ωB97M-V/SMD//B3LYP-D4 predicts that the aqueous cleavage of the Si-O bond of SiF-O at a corner of the cube Si8O12, whose other corners bear H (a cluster model of SiO2) by H3PO4 (3 additional explicit water molecules, 1 M etchant, associative mechanism) (remark: this method missed its lab check) has an E_elec(RC) rel. to isolated reactants of -32.9 kJ/mol, a relative electronic energy of TS1 (Si–O bond forming, separated reactants = 0) of -13.7 kJ/mol, an electronic energy of the adduct intermediate relative to the separated reactants of -53.4 kJ/mol, an E_elec(TS2, Si–O breaking and H transfer) − E_elec(separated reactants) of 11.0 kJ/mol and an electronic energy of the product complex relative to the isolated reactants of -38.1 kJ/mol.

ωB97M-V/SMD//B3LYP-D4 predicts that the F⁻-assisted hydrolysis of the Si–Si bond in the silicon cluster model Si(OH)3-SiH3 in aqueous solution (3 additional explicit water molecules, 1 M etchant, associative mechanism) (remark: this method missed its lab check) has an E_elec(RC) rel. to isolated reactants of -58.6 kJ/mol, a relative electronic energy of TS1 (Si–O bond forming, separated reactants = 0) of -12.4 kJ/mol, an electronic energy of INT1 (adduct) relative to the isolated reactants of -15.5 kJ/mol, an electronic energy of the second transition state relative to the separated reactants (Si-Si breaks and H transfer) of 11.9 kJ/mol, an electronic energy change from the isolated reactants to the second intermediate (bond cleaved, center bearing a new group) of -17.1 kJ/mol and a ΔE(TS3) vs. separated reactants (3 H transfers) of -5.6 kJ/mol.

ωB97M-V/SMD//B3LYP-D4 predicts that Si(OH)3-SiH3 + OH⁻ + N(CH3)4⁺ (aqueous Si–Si cleavage, Si cluster model) (3 more waters included explicitly, 1 mol dm⁻³ etchant with its components already associated, proceeds associatively) (remark: this method missed its lab check) has an E_elec(RC) rel. to isolated reactants of -88.5 kJ/mol, a relative electronic energy of TS1 (Si–O bond forming, separated reactants = 0) of -46.0 kJ/mol, an electronic energy of INT1 (adduct) relative to the isolated reactants of -72.4 kJ/mol, an electronic energy of the second transition state (Si–Si bond breaking) with respect to the isolated reactants of -66.1 kJ/mol, an electronic energy change from the isolated reactants to the second intermediate (bond cleaved, center bearing a new group) of -99.1 kJ/mol and an E_elec(TS3, H transfer) − ΣE_elec(isolated reactants) of -82.9 kJ/mol.

ωB97M-V/SMD//B3LYP-D4 predicts that In-Sb bond breaking by OH⁻(aq) in InSb modeled as an InCl2(H2O)-SbH2 cluster (extra explicit H2O: 3, etchant: 1 mol/L, reaction type: hydrolysis) (remark: this method missed its lab check; includes the metal's uptake of water; the metal may hold too few waters) has an E_elec(RC) rel. to isolated reactants of -111.7 kJ/mol, an electronic energy of the intermediate relative to the separated reactants (with the bond broken and no new group other than water on the metal) of -10.5 kJ/mol, a ΔE_elec of the H-transfer transition state TS2 vs. separated reactants of 22.9 kJ/mol and an electronic energy of the product complex relative to the isolated reactants of -46.9 kJ/mol.

ωB97M-V/SMD//B3LYP-D4 predicts that In-Sb bond breaking by HBr(aq) in InSb modeled as an In(OH)2(H2O)-SbH2 cluster (with 3 extra waters treated explicitly, 1 mol L⁻¹ preassembled etchant, direct pathway involving no adduct) (remark: this method missed its lab check; includes the metal's uptake of water; the metal may hold too few waters) has an E_elec(RC) rel. to isolated reactants of -128.3 kJ/mol, an electronic energy of the first transition state relative to the separated reactants (H transfer) of 25.7 kJ/mol, an electronic energy of the intermediate relative to the separated reactants (with the bond whole and no new group other than water on the metal) of -29.3 kJ/mol, an electronic energy of the second transition state relative to the separated reactants (In-Br forms and In-Sb breaks) of -8.7 kJ/mol and an electronic energy of the product complex relative to the isolated reactants of -52.1 kJ/mol.

ωB97M-V/SMD//B3LYP-D4 predicts that Si–O bond cleavage in the silicon oxynitride cluster model Si(NH2)(OH)2-OSiH3 by OH⁻ in aqueous solution (3 additional explicit water molecules, 1 M etchant, associative mechanism) (remark: this method missed its lab check) has an E_elec(RC) rel. to isolated reactants of -87.4 kJ/mol, an electronic energy of TS1 (Si–O bond formation and H transfer) relative to the separated reactants of -33.5 kJ/mol, an electronic energy of the adduct intermediate relative to the separated reactants of -82.3 kJ/mol, a second-step (Si–O bond scission) transition-state electronic energy relative to the reactants at infinite separation of -53.5 kJ/mol and an electronic energy of the product complex relative to the isolated reactants of -90.1 kJ/mol.

ωB97M-V/SMD//B3LYP-D4 predicts that the aqueous oxidation of the Ge-H bond of Ge(GeH3)2(SiH3)-H (a cluster model of SiGe) by H2O2 (3 further explicit waters, etchant at 1 mol/L, one-step oxidation) (remark: this method missed its lab check) has an E_elec(RC) rel. to isolated reactants of -27.0 kJ/mol and an electronic energy of the product complex relative to the isolated reactants of -390.0 kJ/mol.

ωB97M-V/SMD//B3LYP-D4 gives the aqueous cleavage of the Si-H bond of Si(SiH3)3-H (a cluster model of silicon) by HF2⁻ with NH4⁺ (3 more waters included explicitly, 1 mol dm⁻³ etchant with its components already associated, proceeds associatively) (remark: this method missed its lab check) an E_elec(RC) rel. to isolated reactants of -24.0 kJ/mol, a relative electronic energy of TS1 (Si–F bond forming, separated reactants = 0) of 30.6 kJ/mol, an electronic energy of the adduct intermediate relative to the separated reactants of 17.6 kJ/mol, a TS2 electronic energy referenced to the free reactants (Si-H bond-breaking and H-transfer step) of 41.7 kJ/mol and an electronic energy of the product complex relative to the isolated reactants of -66.3 kJ/mol.

ωB97M-V/SMD//B3LYP-D4 predicts that the cleavage of the Si-N bond in Si(NHSiH3)2F-NHSiH3 (Si3N4 cluster model) by aqueous HF in the presence of H3PO4 (3 more waters included explicitly, 1 mol dm⁻³ etchant with its components already associated, proceeds associatively) (remark: this method missed its lab check) has an E_elec(RC) rel. to isolated reactants of -33.5 kJ/mol, an electronic energy of TS1 (Si–F bond formation and H transfer) relative to the separated reactants of -18.3 kJ/mol, an electronic energy of INT1 (adduct) relative to the isolated reactants of -94.8 kJ/mol, an electronic energy of the second saddle point (2 H transferred) relative to the separated-reactant asymptote of -65.7 kJ/mol, an electronic energy of the second intermediate (adduct) relative to the isolated reactants of -87.7 kJ/mol and an electronic energy of the third transition state (formation of the Si–O bond) with respect to the isolated reactants of -74.9 kJ/mol.

ωB97M-V/SMD//B3LYP-D4 gives the cleavage of the Ge–O bond by H3PO4 in water for the Ge(OH)2F-OSiH3 cluster model of oxidized SiGe (3 additional explicit water molecules, 1 M etchant, associative mechanism) (remark: this method missed its lab check) an E_elec(RC) rel. to isolated reactants of -55.8 kJ/mol, a relative electronic energy of TS1 (Ge–O bond forming, separated reactants = 0) of -44.2 kJ/mol, an electronic energy of INT1 (adduct) relative to the isolated reactants of -75.2 kJ/mol, a ΔE_elec of the H-transfer transition state TS2 vs. separated reactants of -52.9 kJ/mol, an electronic energy of the second intermediate (adduct) relative to the isolated reactants of -56.8 kJ/mol and an electronic energy of the third transition state (Ge–O bond breaking) with respect to the separated reactants of -25.9 kJ/mol.

ωB97M-V/SMD//B3LYP-D4 predicts that the aqueous oxidation of the Al-Sb bond of Al(OH)2(H2O)-SbH2 (a cluster model of AlSb) by Br2 (3 further explicit waters, etchant at 1 mol/L, one-step oxidation) (remark: this method missed its lab check; includes the metal's uptake of water; the metal may hold too few waters) has an E_elec(RC) rel. to isolated reactants of -67.0 kJ/mol, an electronic energy of the transition state relative to the separated reactants (Sb-Br forms, Al-Sb breaks and Br-Br breaks) of -45.3 kJ/mol and an electronic energy of the product complex relative to the isolated reactants of -412.4 kJ/mol.

ωB97M-V/SMD//B3LYP-D4 gives the aqueous cleavage of the Al-O bond of [Al(OH)3-OSi(OH)3]⁻ (a cluster model of a silicate of Al) by HF (3 further explicit waters, etchant at 1 mol/L, a path on which the metal first binds the new group) (remark: this method missed its lab check; includes the metal's uptake of water; the metal may hold too few waters; forms with a further bridge, which can be much lower, were left out) an E_elec(RC) rel. to isolated reactants of -77.5 kJ/mol, a relative electronic energy of TS1 (Al–F bond forming, separated reactants = 0) of -49.5 kJ/mol, an electronic energy of INT1 (scissile bond intact, new group other than water bound to the metal) relative to the isolated reactants of -114.4 kJ/mol, an electronic energy of the second saddle point (2 H transferred) relative to the separated-reactant asymptote of -45.2 kJ/mol, an electronic energy of the second reaction intermediate referenced to the free reactants (before bond cleavage, metal bearing a new non-water ligand) of -73.6 kJ/mol and an electronic energy of the third transition state (Al–O bond breaking) with respect to the separated reactants of -68.7 kJ/mol.